{"compound": "amorphous InGaZnO4 (cooled at 270 K/ps)", "system": "In atom (neighbours O at 2.12, 2.21, 2.22, 2.23, 2.24 and 2.28 Å; nearest metal Ga at 2.92 Å; 3.62 Å from the defect) at interstitial H (charge 0; as H on metal; nearest metals Zn at 1.7 Å, In at 2.1 Å, Ga at 2.7 Å, Zn at 2.8 Å and Ga at 3.0 Å)", "method": "LAK on r2SCAN geometries", "remark": "a learned potential made the glass; the structure isn't a minimum in HSE06; this form is never the stable one in HSE06", "net s spin on the atom (in its PAW sphere) [electrons]": -0.001, "net p spin on the atom (in its PAW sphere) [electrons]": -0.002, "net d spin on the atom (in its PAW sphere) [electrons]": 0.000}